{"compound": "ZrCu₄", "space_group": "I4/m", "method": "DFT (r2SCAN)", "absorptive part of the interband relative permittivity at 3 eV": 13, "absorptive part of the interband relative permittivity at 5 eV": 11}
{"compound": "Ba₂Ag₄Sb₃As", "space_group": "P4̄m2", "system": "recoil-free γ-ray resonance absorption by antimony-121", "method": "r²SCAN+rVV10", "site-averaged isomer shift δIS (rel. to InSb) [mm/s]": 0.26}
{"compound": "CsNaPo", "space_group": "P4/nmm", "method": "r²SCAN+rVV10 shifted to the HSE06 gap", "theoretical absorption threshold measured from the band-gap energy [eV]": 0.13, "threshold energy for direct absorption of 10 per micrometer [eV]": 3.10, "α at 589 nm (direct transitions only) [per μm]": 0.00, "η_max of an ideal 0.5 μm thick solar cell (direct transitions only) [%]": 16.1}
{"compound": "W₃B₂", "space_group": "Immm", "method": "DFT (r2SCAN)", "tungsten 5d density of states at the Fermi energy per eV per tungsten atom": 0.53, "boron 2p density of states at the Fermi energy per eV per boron atom": 0.065}
{"compound": "TaVAl", "space_group": "Imma", "method": "DFT (r2SCAN)", "average QTAIM atomic volume of Ta [Å^3]": 18.9, "average QTAIM atomic volume of V [Å^3]": 13.5, "average QTAIM atomic volume of Al [Å^3]": 11.5}
{"compound": "Ba₃Ag₂In₄", "space_group": "C2/m", "method": "DFT (r2SCAN)", "DOS at EF [per eV per atom]": 0.66}
{"compound": "C₁₀H₁₈N₂O₆Zn₂", "space_group": "P2₁/c", "method": "DFT (r2SCAN)", "r²SCAN bandgap excluding SOC [eV]": 5.13}
{"compound": "Ti₃VAl₂N₂", "space_group": "P3m1", "method": "DFT (r2SCAN)", "logarithmic derivative of the magnetic moment with respect to volume": 5.39, "bulk modulus under hydrostatic loading [GPa]": 164}
{"compound": "Bi₂MgS₄", "space_group": "C2/m", "method": "r²SCAN shifted to the HSE06 gap", "long-wavelength refractive index": 2.93, "ε_inf": 8.56, "refractive index at 589 nm": 3.27, "long-wavelength Δn": 0.169, "double refraction for 589 nm light": 0.219, "threshold energy for direct absorption of 1 per micrometer [eV]": 2.51}
{"compound": "VW₂Cr", "space_group": "P4/mmm", "method": "DFT (r2SCAN)", "theoretical VBM–CBM gap [eV]": 0.00}
{"compound": "Sc2HfAg", "space_group": "P4/mmm", "method": "DFT (r2SCAN)", "DOS at EF [per eV per atom]": 0.96}
{"compound": "SbOSe", "space_group": "C2", "method": "r²SCAN+rVV10", "density of states effective mass of holes [mₑ]": 0.76, "effective density of states for holes at T = 300 K [cm^-3]": 1.7e+19, "energy separation between the two highest valence bands [eV]": 0.73}
{"compound": "Y₄PtAsS₂", "space_group": "P2/m", "method": "DFT (r2SCAN)", "shortest Y–Pt distance [Å]": 2.82, "shortest Y–S distance [Å]": 2.83, "shortest Y–As distance [Å]": 2.85}
{"compound": "TiRh₂Cu", "space_group": "P4/mmm", "method": "DFT (r2SCAN)", "real relative permittivity (n² − k²) at 633 nm": 14, "imaginary permittivity ε″ at 633 nm": 45}
{"compound": "CsTeSe₃", "space_group": "P2₁/c", "method": "r²SCAN+rVV10 shifted to the HSE06 gap", "refractive index at 589 nm in a direction 35° from the a axis": 3.00, "refractive index n along [010] at λ = 589 nm": 4.00, "refractive index n for 589 nm light polarised at 41° to the c axis": 4.08}
{"compound": "Ca₂AlSn", "space_group": "P2₁/m", "method": "DFT (r2SCAN)", "resistivity × MFP, worst axis [×10⁻¹⁶ Ω m²]": 70.8}